BiCsLi$_{4}$RbSb (space group No. 25), at 2 GPa by MS2 → calculated smallest direct gap 0.940 eV
Mg$_{2}$Cd$_{3}$S$_{5}$ (magnesium cadmium sulfide) (space group No. 44), +2% biaxial strain in the (100) plane by HSE06 → calculated smallest direct gap 2.588 eV
O$_{6}$SeSrZr (space group No. 149), on the lattice of SrZrTeO6 by HSE06 → calculated smallest direct gap 3.525 eV
Zn6S5Te (space group Cm) by GW (G₀W₀@PBE) → calculated smallest direct gap 1.947 eV
MgCd$_{3}$O$_{4}$ (magnesium cadmium oxide) (space group No. 215), +1.5% uniaxial strain along [110] by TPSS → calculated smallest direct gap 0.489 eV
chalcopyrite-type LiN$_{2}$P by PBEsol → calculated smallest direct gap 4.489 eV
antiperovskite rubidium auride oxide by LDA (remark: doubtful: the gap is so narrow that the bands may be crossed or inverted) → calculated smallest direct gap 0.160 eV
Be$_{3}$S$_{3}$TeZn (space group No. 160) by HISS → calculated smallest direct gap 2.834 eV, hole mass (harmonic mean over directions) 0.396 m_e
BeHgS$_{2}$Se$_{2}$Zn$_{2}$ (space group No. 3), +3% shear strain between [001] and [010] by r²SCAN → calculated smallest direct gap 1.526 eV
wolframite-type gallium tantalate, -2.4% biaxial strain in the (001) plane by HSE06 → calculated smallest direct gap 5.431 eV, energy relative to the unstrained cell 15.53 meV/atom, mean in-plane stress, positive in tension -10.15 GPa
SrCa$_{2}$Sb$_{2}$ (strontium calcium antimonide) (space group No. 164) by r2SCAN+SOC → calculated smallest direct gap 2.135 eV
Al$_{2}$AsIn$_{2}$Sb$_{3}$ (space group No. 25) by HSE12s+SOC → calculated smallest direct gap 0.812 eV